DFT results

[DFT (r2SCAN)] OsZr3O (001) surface (Cmcm): surface energy per unit area = 1.77 J/m^2
[r2SCAN+rVV10] Cd3HgSe4 (P-43m): volumetric mass density = 6.21 g/cm^3, E_compound − E_competing phases = 9 meV atom⁻¹, energy of cohesion = 2.54 eV atom⁻¹
[DFT (r2SCAN)] YMoO3 (Pnma), (121) surface (remark: on (121), O next to Mo and Y, H to O): adsorption energy ΔE_ads of H2O dissociated into neighboring fragments, calculated with r2SCAN = -2.09 eV
[DFT (PBEsol)] ScNbGe (P4/nmm): magnetic moment = 0.00 μ_B/atom